bare Cu(111) surface, surface Cu atom (bonded to 9 Cu, and to Al of the adsorbate; level with the adsorbate-free surface's top heavy atom; one of 2 alike) beside intact adsorbed AlEt3, coverage 1.14 per nm² by r²SCAN ΔSCF on r²SCAN+rVV10 geometries (remark: its lab check passed, but had no case like this) => copper 2p3/2 electron binding energy below the Fermi level after calibration against a single experimental peak 932.75 eV, binding energy offset of the copper 2p3/2 photoemission peak from the substrate's own peak -0.05 eV, Cu 2p3/2 XPS shift due to initial-state effects, measured from the substrate's own peak -0.09 eV, core-hole screening contribution to the Cu 2p3/2 BE shift relative to the substrate signal 0.04 eV